Calculated properties

- film of Nb₃Te on Si(100): r²SCAN with HSE06 band edges (remark: this method failed its lab check) n-type Schottky barrier height 0.48 eV, p-type Schottky barrier height 0.64 eV
- Fm-3m TaN(100) on P-6m2 WN(10-10): r²SCAN+rVV10 work of separation (WoS) 3.00 J/m2, shortest film–substrate distance 2.05 Å, contact potential difference -2.24 eV
- I4/mcm Co2B(101) on P4mm PbTiO3(100): r²SCAN+rVV10 (remark: this method failed a lab check: work of separation) work of separation (WoS) 1.70 J/m2
- Fm3̄m Au(111) on a P4/mmm TiAl(101) substrate: r²SCAN+rVV10 work of separation (WoS) 3.41 J/m2, shortest film–substrate distance 2.72 Å, contact potential difference 0.98 eV
- film of YAs on 4H-SiC(0001): r2SCAN interfacial energy σ 2.05 J/m2
- R3̄m NaYS₂(101̄4) on a Fm3̄m PbF₂(110) substrate: r²SCAN+rVV10 work of separation (WoS) 0.83 J/m2, shortest film–substrate distance 2.22 Å, interfacial dipole energy 0.92 eV
- SnS₂ monolayer in contact with Sc(101̄0): r²SCAN+rVV10 (remark: the sheet didn't stay whole) unrelaxed work of adhesion 11.578 J/m2, interface distance d -0.794 Å, work function Φ of the contact 3.633 eV, vacuum level shift on adding the 2D layer 1.393 eV
- Fm3̄m TaC(100)/P2₁/m ZrSe₃(001) interface: r²SCAN+rVV10 with HSE06 band edges (remark: this method failed a lab check: a barrier's change between two metals on one substrate) n-type Schottky barrier height 0.36 eV, p-type Schottky barrier height 0.58 eV
- film of V₅Si₃ on Si(110), with Hf segregation: r²SCAN with HSE06 band edges (remark: this method failed its lab check) n-type Schottky barrier height 0.37 eV, p-type Schottky barrier height 0.75 eV
- Mo(110) deposited on HfSiO₄(100) (zircon structure): r²SCAN+rVV10 (remark: this method failed a lab check: a work of adhesion's change between two substrates) interfacial cleavage energy 1.26 J/m2, work of adhesion (lesser of the work of separation and twice the metal surface energy) 1.26 J/m2, wetting angle θ 129 degrees
- I4/mcm Ir3Si(101) on P63mc CdBr2(0001) [4H polytype]: r²SCAN+rVV10 with HSE06 band edges (remark: this method failed a lab check: a barrier's change between two metals on one substrate) n-type Schottky barrier height 0.42 eV, p-type Schottky barrier height 3.47 eV
- Fddd TiSi2(001) on P-3m1 SrMg2Bi2(0001): r²SCAN+rVV10 with HSE06 band edges (remark: this method failed a lab check: a barrier's change between two metals on one substrate) n-type Schottky barrier height 0.44 eV